Simulation summary

* a-SiO2/a-HfO2 interface with Be–Nb oxide interlayer (cation ratio 75:25): r2SCAN meta-GGA (remark: a learned potential made the glass) ΔV_T -0.063 V, additional thickness 1.67 Å, ΔE per cation vs. crystalline oxide 0.396 eV
* I4/mmm Pt2Si(100) on P-4m2 InGaAs2(100) [zincblende (110)]: r2SCAN+rVV10 (remark: this method failed a lab check: work of separation) work of interfacial separation 1.66 J m-2
* Im-3m Mo(110) on Fm-3m ScS(100): r2SCAN+rVV10 work of interfacial separation 2.36 J m-2, shortest distance across the interface 2.59 Å, ΔΦ (Mo relative to ScS) 2.06 eV
* Cs2HgO2(001) covered by MoSe2(0001): r2SCAN+rVV10 with HSE06 band edges valence band step from Cs2HgO2 to MoSe2 -0.384 eV, conduction band step from Cs2HgO2 to MoSe2 -2.39 eV
* Y2BiO2(101)/AlGaN2(100) [wurtzite (11-20)] junction: r2SCAN+rVV10 shortest distance across the interface 1.76 Å, potential step due to the interface dipole -1.18 eV
* SiSe2(100) covered by ScAl3N4(010) [wurtzite (11-20)]: r2SCAN+rVV10 with HSE06 band edges valence band step from SiSe2 to ScAl3N4 0.354 eV, conduction band step from SiSe2 to ScAl3N4 2.74 eV
* MoSeTe/Mo0.25W0.75Se2 bilayer: r2SCAN+rVV10 adhesion energy 17.4 meV Å⁻², interlayer distance d 3.75 Å, interface dipole barrier -0.0510 eV
* CuGaSe2(110) covered by Pt(110): r2SCAN+rVV10 with HSE06 band edges (remark: this method failed a lab check: a barrier's change between two metals on one substrate) Schottky barrier Φ_n 0.625 eV, Schottky barrier Φ_p 0.739 eV
* YMg(100)/Bi(0001) junction: r2SCAN+rVV10 work of interfacial separation 1.98 J m-2, shortest distance across the interface 2.96 Å, ΔΦ (YMg relative to Bi) -1.11 eV
* Pm-3m Ba3SnO(110) on Fm-3m Cu(110), fit 4: r2SCAN+rVV10 work of interfacial separation 1.24 J m-2, shortest distance across the interface 2.65 Å, ΔΦ (Ba3SnO relative to Cu) -2.72 eV
* Sr2Si(010) covered by MgSe(100), lattice match 3: r2SCAN+rVV10 with HSE06 band edges valence band step from Sr2Si to MgSe -1.88 eV, conduction band step from Sr2Si to MgSe -0.131 eV
* Pd6As [P4/mmm]: r2SCAN meta-GGA E_form -0.23 eV/atom